Simulation summary

DFT-r2SCAN run on double perovskite Cs2NaSbCl6 (space group Fm-3m), neutral chlorine vacancy, 40-atom simulation cell, with respect to the elemental phases finished: formation energy = 2.90 eV
DFT-HSE06 run on CdAt2, neutral At vacancy in a sheet, 36-atom cell, At-rich (remark: doubtful: it includes the strain energy of another functional's geometry) finished: formation energy = 2.76 eV
DFT-r2SCAN run on Hf2 S2 Se4 Zr1, neutral sulfur-on-selenium antisite (next to 2 Hf and 1 Zr) in a sheet, 27-atom simulation cell, with respect to the elemental phases finished: formation energy = -0.38 eV
DFT-r2SCAN run on Au1 Ge1 Li2 (space group F-43m), neutral lithium-on-gold antisite, 32-atom simulation cell, with respect to the elemental phases finished: formation energy = 0.71 eV
optB88-vdW run on Nb3 W5 (space group Im-3m), neutral carbon interstitial defect, 32-atom host supercell, W-rich regime (remark: doubtful: it includes the strain energy of another functional's geometry) finished: formation energy = 0.62 eV
DFT-r2SCAN run on Ag1 Ca2 N1 Rh1 (space group P4/mmm), neutral rhodium vacancy, 30-atom simulation cell, with respect to the elemental phases finished: formation energy = 2.43 eV
DFT-r2SCAN run on Ba2RuAlO6 (space group R-3m), neutral Ru-on-Al antisite (site 2 of 2), 40-atom cell, from the pure elements (remark: not the ground state; doubtful) finished: formation energy = 5.36 eV
DFT-r2SCAN run on Pd14SnSb (space group P4/mmm), neutral Sn-on-Pd antisite (site 4 of 5), 32-atom cell, from the pure elements finished: formation energy = -2.05 eV
PBEsol+D3(BJ) run on Al5 Sb3 Te3 (space group Pmm2), neutral antimony vacancy (site 2 of 2), 44-atom simulation cell, with respect to the elemental phases (remark: doubtful: it includes the strain energy of another functional's geometry) finished: formation energy = 3.71 eV
SG4 run on N1 Ti6 (space group P-31m), neutral nitrogen vacancy, 28-atom host supercell, N-rich regime (remark: doubtful: it includes the strain energy of another functional's geometry) finished: formation energy = 4.20 eV
DFT-PBEsol run on Ge2 Mo1 Si2 W1 (space group Amm2), neutral molybdenum vacancy, 36-atom simulation cell, with respect to the elemental phases finished: formation energy = 2.80 eV
OFR2 run on Ge2 Hf1 O8 Ti1 (space group Cm), neutral germanium vacancy (site 1 of 2), 36-atom simulation cell, with respect to the elemental phases (remark: doubtful: it includes the strain energy of another functional's geometry) finished: formation energy = 10.64 eV
DFT-HSE06 run on B4 Ir5 La2 (space group Fmmm), neutral iridium vacancy (site 1 of 3), 33-atom simulation cell, with respect to the elemental phases (remark: doubtful: it includes the strain energy of another functional's geometry) finished: formation energy = 4.23 eV
DFT-HSE06 run on Ge3 Si2 (space group C2/c), neutral germanium vacancy (site 3 of 3), 50-atom host supercell, Ge-rich regime (remark: doubtful: it includes the strain energy of another functional's geometry) finished: formation energy = 3.91 eV
DFT-PBEsol run on Al1 Mo2 W1 (space group Fm-3m), neutral molybdenum-on-aluminum antisite, 32-atom simulation cell, with respect to the elemental phases finished: formation energy = -0.33 eV
DFT-r2SCAN run on Hf4N5 (space group I4/m), neutral Hf vacancy, 36-atom cell, N-rich (remark: doubtful) finished: formation energy = -0.26 eV
PET-OMat-S (machine-learned potential) run on Sr2PdGa3 (space group P-6m2), neutral Pd interstitial, 24-atom cell, from the pure elements finished: formation energy = 0.11 eV
DFT-r2SCAN run on Ba1 Ge2 Ru2 (space group Fddd), neutral germanium vacancy, 30-atom simulation cell, with respect to the elemental phases finished: formation energy = 4.44 eV
r2SCAN+D3(BJ) run on Al3 Pt2 Y1 (space group P-3m1), neutral yttrium-on-platinum antisite, 54-atom simulation cell, with respect to the elemental phases (remark: doubtful: it includes the strain energy of another functional's geometry) finished: formation energy = 3.23 eV
DFT-PBEsol run on TaRhNi4 (space group F-43m), neutral Rh vacancy, 24-atom cell, from the pure elements finished: formation energy = 2.71 eV
DFT-r2SCAN run on Ti2SiAs3 (space group P-4m2), neutral Si vacancy, 24-atom cell, from the pure elements finished: formation energy = -0.33 eV
DFT-HSE06 run on Ge1 O5 Sc2 (space group C2/c), neutral oxygen vacancy (site 7 of 8), 48-atom simulation cell, with respect to the elemental phases finished: formation energy = 6.77 eV
rev-vdW-DF2 run on Cd8 S5 Te3 (space group Cm), neutral tellurium vacancy (site 3 of 3), 32-atom simulation cell, with respect to the elemental phases (remark: doubtful: it includes the strain energy of another functional's geometry) finished: formation energy = 1.84 eV
r2SCAN+D3(BJ) run on Mo1 N6 Ta5 (space group P-6), neutral tantalum vacancy (site 1 of 4), 36-atom simulation cell, with respect to the elemental phases finished: formation energy = 3.37 eV